DFT results

At the DFT-HSE06 level, Sn4Ge6S2Te5Se3 (space group Pm) (remark: doubtful: it includes the strain energy of another functional's geometry) shows a ΔE_mix vs. R3m Sn₂Ge₃SSe₄ and R3m Sn₂Ge₃STe₄ of 9.088 meV per atom.
At the optB86b-vdW level, ordered Sn₀.₄Ge₀.₆S₀.₂Te₀.₁Se₀.₇ (space group Pm) shows a ΔE_mix vs. R3m Sn₂Ge₃SSe₄ and R3m Sn₂Ge₃STe₄ of 3.904 meV per atom.